A F dopant on a P site in MgGeP2 [I-42d] (1 in 20) was studied in hybrid DFT (HSE06), where its theoretical max. energy gap near EF equals 1.428 eV and its theoretical HOMO-LUMO gap equals 1.428 eV. Experimentally, undoped MgGeP2 (sphalerite, F-43m) has a band gap of 2.0 eV.